ωB97X-D3(BJ) run on reactant complex of the gas-phase reaction HfCpCl3 + Si(NH2)(OSiH3)3 → Hf(NHSi(OSiH3)3)CpCl2 + HCl, singlet; second reactant: a molecular model of an amino group on oxide; surface modeled: silicon oxynitride finished: hafnium–chlorine distance for the bond that the reaction cleaves = 2.48 Å, Mayer bond order of the reaction's scissile Hf–Cl bond = 0.92, hydrogen–nitrogen distance for the bond that the reaction cleaves = 1.01 Å, Mayer bond order of the reaction's scissile H–N bond = 0.88, d(Hf–N) for the bond formed by the reaction = 2.39 Å, MBO(Hf–N) for the bond formed during the reaction = 0.51